Calculated properties

1. amorphous In-Ga-Zn oxide (In:Ga:Zn = 5:1:3), Ga atom (bonded to 4 O at 1.84 to 1.85 Å), defect-free, quenched sample 1: LAK on r2SCAN geometries (remark: such values missed their lab check; a learned potential made the glass) quadrupole coupling C_Q of ⁷¹Ga 17.6 MHz